DFT results

Sc4RhPd2In [R-3m] | DFT (r2SCAN) | wavelength at the reflectance minimum 440 nm | reflectance at the dip 33 %
Zr2PS2 [R-3m] | r2SCAN+rVV10 | wavelength at the reflectance minimum 560 nm | reflectance at the dip 22 %
tetragonal SrAg6Sb2 [No. 123] | DFT (r2SCAN) | wavelength at the reflectance minimum 610 nm | reflectance at the dip 42 %
hexagonal Sc3Sn [No. 194] | DFT (r2SCAN) | wavelength at the reflectance minimum 740 nm | reflectance at the dip 46 %
tetragonal Y2InSn2 [No. 127] | DFT (r2SCAN) | wavelength at the reflectance minimum 600 nm | reflectance at the dip 50 %
tetragonal BaGaSbF [No. 129] | r2SCAN+rVV10 | wavelength at the reflectance minimum 440 nm | reflectance at the dip 30 %
cubic BaPdIn [No. 198] | DFT (r2SCAN) | wavelength at the reflectance minimum 390 nm | reflectance at the dip 38 %
monoclinic Sc2ZrSe4 [No. 12] | DFT (r2SCAN) | wavelength at the reflectance minimum 580 nm | reflectance at the dip 19 %
rock-salt SnTe [No. 225] | r2SCAN+rVV10 | wavelength at the reflectance minimum 520 nm | reflectance at the dip 66 %
trigonal Mg6RhIr2 [No. 164] | DFT (r2SCAN) | wavelength at the reflectance minimum 410 nm | reflectance at the dip 43 %
tetragonal LaRuSbO [No. 129] | DFT (r2SCAN) | wavelength at the reflectance minimum 520 nm | reflectance at the dip 31 %
tetragonal Ba2ScPd3As4 [No. 115] | DFT (r2SCAN) | wavelength at the reflectance minimum 580 nm | reflectance at the dip 33 %
orthorhombic CsRbAgCl4 [No. 63] | r2SCAN+rVV10 | wavelength at the reflectance minimum 400 nm | reflectance at the dip 2 %
tetragonal BaAu2InGe [No. 129] | DFT (r2SCAN) | wavelength at the reflectance minimum 720 nm | reflectance at the dip 55 %
cubic Ru2ZnSi [No. 225] | DFT (r2SCAN) | wavelength at the reflectance minimum 580 nm | reflectance at the dip 25 %
monoclinic Sr2InBiAs [No. 11] | r2SCAN+rVV10 | wavelength at the reflectance minimum 460 nm | reflectance at the dip 35 %